Calculated properties

compound	symmetry	system	method	remark	result
TiSi2	Fddd	randomly placed Si vacancies, 2.9 per 100 lattice sites, or 4% of the Si sites	GGA-PBEsol	-	shortest distance from Ti to the nearest Ti 3.08 Å; shortest distance from Ti to the nearest Si 2.50 Å; shortest distance from Si to the nearest Si 2.42 Å
a-InGaZnO (In:Ga:Zn = 1:3:2)	-	O atom (bonded to 3 Ga at 1.86 to 1.99 Å), non-defective cell, melt-quench realization 3	r²SCAN	such values missed their lab check; a learned potential made the glass	quadrupole coupling C_Q of ¹⁷O 4.69 MHz; field-gradient asymmetry η 0.10
the aqueous cleavage of the Si-F bond of Si(OSiH3)3-F (a cluster model of fluorinated SiO2) by water (helped by HF)	-	3 further explicit waters, etchant at 1 mol/L, an alternative to the lowest path found, associative path	ωB97M-V/C-PCM//B3LYP-D4	this method missed its lab check	Gibbs energy barrier at 25 °C (largest rise from the reactants or any minimum reached first) 96.0 kJ/mol
clean Rh(111)	-	ordered monolayer of the thiol C8H18S (R-SH → RS* + ½ H2, R = octyl)	optB88-vdW on rev-vdW-DF2 geometries	this kind of calculation missed its lab check	packing density with the lowest energy per molecule (out of 4.02, 4.6 and 5.36) 4.02 molecules/nm²
amorphous In-Ga-Zn oxide (In:Ga:Zn = 4:2:3)	-	O atom (bonded to 2 In and 2 Zn at 2.00 to 2.21 Å), defect-free, quenched sample 1	r²SCAN	such values missed their lab check; a learned potential made the glass	quadrupole coupling C_Q of ¹⁷O 2.80 MHz; field-gradient asymmetry η 0.84
organosilicate glass (SiCOH) with CH2 as a quarter of its bridges (modelled as Si32C16O48H32)	-	reaction Si-O + H2O → Si-OH + H-O of one molecule with one Si-O bond, at one 1.63 Å bond picked for a low transition state, with the attacked Si bonded to 4 O, and the leaving O to 2 Si at an angle of 134° to the bond, with the molecule beside it, before it reacts	r2SCAN+rVV10	the glass is a bond-switching model	distance from the attacked Si to the leaving O 1.63 Å; distance from the attacked Si to the molecule's O 4.08 Å; distance from the molecule's O to the transferred H 0.97 Å; distance from the leaving O to the transferred H 2.73 Å
Ir	Fm-3m	in tension along [211], other stresses relaxed	r²SCAN	-	stiffness of the softest long-wavelength acoustic wave (at 5% tensile strain) 141.8 GPa
wurtzite-structure GaN containing 16.7 at.% magnesium and 16.7 at.% titanium relative to total cations	-	no applied stress, one quasirandom Ga32Mg8Ti8N48 supercell, lowest-energy route found for polarity inversion of 48 f.u., path unconstrained	r²SCAN	not checked against measurements	switching barrier 89.7 meV per formula unit
FE BaTiO3 (tetragonal, P4mm, (001) orientation) between the Ir-terminated faces of two IrAl(001) electrodes shorted together	-	16 cation planes thick, ending in TiO2 below and BaO above, CsCl-type IrAl strained to fit the film, abrupt single-domain model, polarized toward the top interface	HSE06 band edges on the r2SCAN+rVV10 line-up	this method missed its lab check; the electrode is strained by up to 6.2%	electron barrier (interface that the polarization points away from) 0.77 eV; electron barrier (interface that the polarization points toward) 1.14 eV; hole barrier (interface that the polarization points away from) 2.56 eV; hole barrier (interface that the polarization points toward) 2.20 eV
wurtzite GaN	-	Co_Ga center, 1 × 10^20 defects per cm^3, each with charge -1 and 3 unpaired electrons, no phonon scattering by free carriers	HSE06 (partly with r2SCAN force constants) + T-matrix and Boltzmann transport	the same calculation in r2SCAN missed its lab check on dopants that give free carriers; the defect's scattering is probably a little low; leaves out scattering by the defect's spin or reorientation	mean phonon-defect scattering rate from the force-constant change alone (1 THz) 0.019 ns⁻¹; mean phonon-defect scattering rate from the force-constant change alone (1.5 THz) 0.097 ns⁻¹; mean phonon-defect scattering rate from the force-constant change alone (2 THz) 0.31 ns⁻¹; mean phonon-defect scattering rate from the force-constant change alone (3 THz) 1.8 ns⁻¹; mean phonon-defect scattering rate from the force-constant change alone (4 THz) 13 ns⁻¹; mean phonon-defect scattering rate from the force-constant change alone (6 THz) 24 ns⁻¹
Sb on an interfacial Si site (coincidence interface, Si-terminated CoSi2(111) / N-terminated WC-type TaN(0001))	-	solute replacing Si, d = 2.3 Å from the interface plane, solute density 1/0.86 nm⁻², coincidence cell 7:12, twist 10.9°, ε(TaN) = -2.2%, -2.2%	r²SCAN	not checked against measurements; an idealized interface, with no sites tried inside the TaN; a lower structure may exist; the clean interface may be only metastable	segregation energy from a substitutional site in bulk CoSi2 (negative if bound) -0.10 eV
an O vacancy near the interface of SiO2 on Si(110)	-	5.5 Å into the amorphous SiO2 from interface 2, at a site bonded to 2 Si	r²SCAN	one site in one model; one charge is only metastable; the same calculation in HSE06 missed its lab check	transition level above valence band of Si (+1/0) -1.79 eV
MoO2Cl2 adsorbate on a substrate-free MoS2 monolayer	-	non-dissociative adsorption, θ = 0.72 nm⁻²	RPBE-D3//r2SCAN+rVV10	not checked against measurements	adsorption energy (negative if bound) -0.50 eV
unsaturated Ge bond with Ge_2Si back-bonds near the SiO2/Si0.25Ge0.75(001) interface, Si0.25Ge0.75 being strain-free	-	0.5 Å into the Si0.25Ge0.75 from interface 2, total charge 0, reaction: Ge-H → bare Ge + H in a nearby bond	r2SCAN + transition-state theory with a kT/h prefactor	one path at one site in one model; the same calculation in HSE06 missed its lab check	log10 of the zero-point-corrected forward rate per second (at 125 °C) -16.0; log10 of the zero-point-corrected forward rate per second (at 400 °C) -4.0
H_i in a-In-Ga-Zn-O (In:Ga:Zn = 1:3:6)	-	averaged over sites, EF = CBM, ½H2 reference	HISS	a learned potential made the glass; not checked against measurements	formation energy (charge +1) -0.16 eV; formation energy (charge -1, counting only the hydride at -1) 0.36 eV
first intermediate in the aqueous cleavage of the B-O bond of B(OH)2-OSi(OH)3 (a cluster model of borosilicate glass) by HF2⁻	-	3 further explicit waters, etchant at 1 mol/L, associative path; at this point: adduct	B3LYP-D4/C-PCM	-	B-O distance (bond to the leaving group) 1.450 Å; B-F distance (new bond) 1.423 Å; angle between the new bond and the bond to the leaving group 109 degrees
gaseous MnCl(CO)3	-	name: tricarbonylchloromanganese	ωB97M-V//ωB97X-D3(BJ)	-	Mn 3d share of the orbital emptied by vertical ionization 60 %; O 2p share of the orbital emptied by vertical ionization 14 %; C 2p share of the orbital emptied by vertical ionization 11 %; Cl 3p share of the orbital emptied by vertical ionization 9 %; root-mean-square radius of the orbital emptied by vertical ionization 1.6 Å
gas-phase fragmentation of the AlFI2⁻ anion to F⁻ and neutral AlI2	-	-	ωB97M-V//ωB97X-D3(BJ)	not checked against measurements	dissociation energy at 0 K 4.60 eV
first intermediate in the aqueous cleavage of the Ge-O bond of Ge(OH)3-OSiH3 (a cluster model of SiGe's oxide) by acetic acid	-	3 further explicit waters, etchant at 1 mol/L, associative path; at this point: adduct	ωB97M-V/SMD//B3LYP-D4	-	Ge-O Wiberg bond order (bond to the leaving group) 0.70; intrinsic atomic orbital charge on the central Ge 1.73 e; intrinsic atomic orbital charge on the leaving O -0.98 e
ligand-exchange pathway from SiCl4 + Al(C2H5)3 to SiCl3CH2CH3 + Al(C2H5)2Cl in the gas phase	-	-	transition-state theory with Eckart tunneling on PW6B95-D3(BJ)//ωB97X-D3(BJ)	not checked against measurements	log10 of the rate constant in cm³ molecule⁻¹ s⁻¹ (100 °C, high-pressure limit) -25.0; log10 of the rate constant in cm³ molecule⁻¹ s⁻¹ (200 °C, high-pressure limit) -23.1; log10 of the rate constant in cm³ molecule⁻¹ s⁻¹ (300 °C, high-pressure limit) -21.7; log10 of the rate constant in cm³ molecule⁻¹ s⁻¹ (400 °C, high-pressure limit) -20.8
wurtzite-structure AlN containing 33.3 at.% magnesium and 16.7 at.% tantalum relative to total cations	-	stress-free, Al24Mg16Ta8N48 SQS supercell, one configuration, monodomain	r2SCAN+rVV10	functionals disagree widely	clamped-ion piezoelectric constant e33 -0.36 C/m²; internal-strain part of the piezoelectric constant e33 3.42 C/m²
a-InGaZnO (In:Ga:Zn = 5:1:3)	-	O atom (neighbours In at 2.05 Å (which has 5 O), In at 2.10 Å (6 O), In at 2.12 Å (6 O)), non-defective cell, melt-quench realization 3	r²SCAN	not checked against measurements; a learned potential made the glass	initial-state O 1s binding-energy shift (relative to its element's mean in the defect-free film) -0.52 eV
Zr2TlC	P63/mmc	r2SCAN structure	LAK + Boltzmann transport with a constant mean free path	not checked against measurements	transverse orbital magnetoresistance Δρ/ρ (averaged over three axes, with field times mean free path at 100 T nm) 2.2 %; transverse orbital magnetoresistance Δρ/ρ (averaged over three axes, with field times mean free path at 1000 T nm) 43 %; longitudinal orbital magnetoresistance Δρ/ρ (averaged over three axes, with field times mean free path at 100 T nm) 0.47 %; longitudinal orbital magnetoresistance Δρ/ρ (averaged over three axes, with field times mean free path at 1000 T nm) 7.1 %
isolated system of one neutral scandium atom and one neutral tin atom	-	lowest-energy spin-unrestricted solution found	scalar-relativistic CCSD(T)	unlike r2SCAN's	net number of unpaired spins (0.5 Å apart) 1; net number of unpaired spins (2.4 Å apart) 3